First-principles data

Calculations on trigonal AuInSeTe (P3m1, #156) with PBE yield a formation energy per atom of -0.21 eV per atom. With PBE+U, we obtain for orthorhombic BaTbMn2O6 (Cmmm, #65) a formation energy per atom of -2.72 eV per atom. With RPBE, we obtain for orthorhombic CuGeSSe (Pmn21, #31) (remark: doubtful: it includes the strain energy of another functional's geometry) a formation energy per atom of -0.13 eV per atom. Calculations on ZrAlC2 (P4/mmm) with PET-OMat-S (machine-learned potential) yield a formation energy per atom of -0.04 eV per atom.